DFT results

r2SCAN with semicore states predicts that an O atom (bonded to 1 In, 1 Ga and 2 Zn at 1.82 to 2.38 Å) in amorphous InGaZnO4 cooled from the melt at 3 K/ps (defect-free, quenched sample 3) (remark: such values missed their lab check; a learned potential made the glass) has a quadrupole coupling C_Q of ¹⁷O of -3.45 MHz.